compound  system  theory  remark  result
cleavage of the Al–O bond by aqueous Cl⁻ in the Al(OH)2(H2O)-OAl(OH)2(H2O) cluster model of Al2O3  3 further explicit waters, etchant at 1 mol/L, a path on which the metal first binds the new group  r2SCAN-D4/SMD//B3LYP-D4  this method missed its lab check; the change with temperature is unreliable; the metal has fewer neighbors than in many solids, so may react far more easily than its film; the metal may hold too few waters; ωB97M-V's barriers on metals are below measured ones; forms with a further bridge, which can be much lower, were left out  decadic logarithm of the Eyring–Polanyi rate per bond in s⁻¹ at 80 °C with etchant at 1 mol dm⁻³ 6.0
Y–O bond cleavage in YCl2(H2O)-OY(OH)2(H2O) (a cluster model of Y2O3) by H3PO4 in aqueous solution  3 further explicit waters, etchant at 1 mol/L, a path on which the metal first binds the new group  ωB97M-V/C-PCM//B3LYP-D4  this method missed its lab check; the change with temperature is unreliable; the metal has fewer neighbors than in many solids, so may react far more easily than its film; the metal may hold too few waters; ωB97M-V's barriers on metals are below measured ones; forms with a further bridge, which can be much lower, were left out  decadic logarithm of the Eyring–Polanyi rate per bond in s⁻¹ at 80 °C with etchant at 1 mol dm⁻³ 4.9; decadic logarithm of the Eyring–Polanyi rate per bond in s⁻¹ at 160 °C with etchant at 1 mol dm⁻³ 6.3
aqueous cleavage of the Si-H bond of Si(SiH3)3-H (a cluster model of silicon) by HF with acetic acid  3 further explicit waters, etchant at 1 mol/L, its parts already together, direct path with no adduct  LC-ωPBE-D3(BJ)/SMD//B3LYP-D4  this method missed its lab check; the change with temperature is unreliable  base-10 logarithm of the per-bond Eyring rate in s⁻¹ at 80 °C and a pre-associated etchant concentration of 1 mol L⁻¹ -2.2
the aqueous oxidation of the Si-Ge bond of SiH2(OH)-GeH3 (a cluster model of SiGe) by HO2⁻  3 further explicit waters, etchant at 1 mol/L, multistep oxidation  ωB97M-V/C-PCM//B3LYP-D4  this method missed its lab check; the change with temperature is unreliable; ωB97M-V's barriers for Ge and SiGe are far above those from measured etch rates  decadic logarithm of the Eyring–Polanyi rate per bond in s⁻¹ at 80 °C with etchant at 1 mol dm⁻³ 8.1